DFT results

Crystal & Case & Functional & Remark & Zr 3d5/2 binding energy (referenced to the vacuum level of the adsorbate-free surface, calibrated to one measured line) [eV] \\
\hline
ZrO$_{2}$($\bar{1}$11) (monoclinic, hydroxylated, bridging OH at 4.5 nm⁻²) & surface Zr atom (bonded to 6 O, and to Cl of the adsorbate; 1.5 Å below the adsorbate-free surface's top heavy atom) beside reacted SiMe3Cl (split into C3H9Si (on O) and Cl (on Zr)), coverage 0.75 per nm² & r2SCAN ΔSCF on r2SCAN+rVV10 geometries & its lab check passed, but had no case like this; its calibration, in a metal, may not carry over; other products may be lower; less sure for a transition metal in a compound & 185.84 \\